Simulation summary

## BiSb3Se3Te3 in P1, neutral Te vacancy (site 3 of 3), 30-atom cell, from the pure elements
PBE+D3 results
remark: doubtful: it includes the strain energy of another functional's geometry
ΔEf: 1.41 eV

## monoclinic Al₈Mo₃ in C2/m, neutral vacancy on the Mo sublattice (12-fold site), 33-atom supercell, Al-rich conditions
MACE-MPA-0 (machine-learned potential) results
ΔEf: 0.48 eV

## 6R-CaGe2 in R-3m, neutral Ca interstitial, 24-atom cell, Ca-rich
PBE+D3 results
remark: doubtful: it includes the strain energy of another functional's geometry
ΔEf: 1.82 eV

## Mo2S3Se in Pmn21, neutral Mo vacancy (next to 3 S and 3 Se), 24-atom cell, from the pure elements
r2SCAN+rVV10 results
remark: doubtful: it includes the strain energy of another functional's geometry
ΔEf: 6.06 eV

## tetragonal Co₂NiSi₆ in I4/mmm, neutral Si self-interstitial, 45-atom supercell, elemental reference states
PBE+rVV10L results
remark: doubtful: it includes the strain energy of another functional's geometry
ΔEf: 2.50 eV

## orthorhombic GeSi₁₅ in Amm2, neutral vacancy on the Si sublattice (site 7 of 8), 32-atom supercell, Ge-rich conditions
AM05 results
remark: doubtful: it includes the strain energy of another functional's geometry
ΔEf: 3.42 eV

## tetragonal O₆ReW in P4/mmm, neutral vacancy on the Re sublattice, 32-atom supercell, elemental reference states
PBEsol results
ΔEf: 13.21 eV

## GaN, neutral N self-interstitial, 36-atom supercell, N-rich conditions
MACE-MPA-0 (machine-learned potential) results
ΔEf: 3.65 eV

## cubic PtZn₂ in Fm3̄m, neutral B interstitial defect, 24-atom supercell, Zn-rich conditions
PBE results
remark: doubtful
ΔEf: 0.64 eV

## orthorhombic Al₂Sb₂TiZr in F222, neutral Ti-on-Sb antisite, 36-atom supercell, elemental reference states
LDA results
remark: doubtful: it includes the strain energy of another functional's geometry
ΔEf: 0.85 eV

## CsO2 in I4/mmm, neutral Cs vacancy, under -2% of biaxial strain in the (001) plane, 24-atom cell, Cs-rich
MACE-MPA-0 (machine-learned potential) results
ΔEf: 2.50 eV

## tetragonal CrN₂Ti in P4/mmm, neutral vacancy on the N sublattice (next to 2 Cr and 4 Ti), 32-atom supercell, elemental reference states
PBE results
ΔEf: 1.98 eV

## monoclinic Hg₃SeTe₄Zn₂ in Cm, neutral vacancy on the Zn sublattice (next to 4 Te), 30-atom supercell, elemental reference states
PBEsol results
ΔEf: 1.77 eV

## monoclinic CGe₂Si in Cm, neutral vacancy on the Ge sublattice (next to 4 Ge), 32-atom supercell, elemental reference states
PBEsol results
ΔEf: 0.50 eV

## rhombohedral InN₄ScZr₂ in R3m, neutral vacancy on the Zr sublattice (site 2 of 2), 32-atom supercell, elemental reference states
SevenNet-l3i5 (machine-learned potential) results
ΔEf: 3.18 eV

## triclinic Al₃GaO₈Zn₂ in P1, neutral Al-on-Zn antisite (site 1 of 2), 28-atom supercell, elemental reference states
PBEsol results
ΔEf: -1.95 eV

## tetragonal SnTeZr in P4/nmm, neutral Te-on-Zr antisite, 24-atom supercell, elemental reference states
LDA results
ΔEf: 3.88 eV

## trigonal PdTe₂ in P3̄m1, neutral H interstitial defect, 27-atom supercell, Pd-rich conditions
PBE results
remark: doubtful: it includes the strain energy of another functional's geometry
ΔEf: 1.10 eV

## hexagonal N₃NbTa₂ in P6̄, neutral vacancy on the Ta sublattice (6-fold site), 36-atom supercell, elemental reference states
PBEsol results
ΔEf: 4.41 eV

## monoclinic Al₃NiPt in Cm, neutral N interstitial defect, referenced to the elemental phases, 30 atoms per supercell, biaxial ε∥ = -0.5% in (112̄0)
r2SCAN+rVV10 results
ΔEf: 0.27 eV

## Ti2C in Fd-3m, neutral C vacancy, 24-atom cell, C-rich
PBEsol results
ΔEf: 3.13 eV

## monoclinic MoSe₄Te₄W₃ in Pm, neutral vacancy on the Te sublattice (site 2 of 4), 24-atom supercell, elemental reference states
r²SCAN results
remark: doubtful: it includes the strain energy of another functional's geometry
ΔEf: 2.67 eV

## half-Heusler PdSbSc in F4̄3m, neutral Pd-on-Sc antisite, 24-atom supercell, elemental reference states
r²SCAN results
remark: doubtful
ΔEf: 3.69 eV

## rhombohedral Al₂NbRu₄Ti in R3̄m, neutral B interstitial defect, 32-atom supercell, elemental reference states
r²SCAN results
remark: doubtful: it includes the strain energy of another functional's geometry
ΔEf: 0.79 eV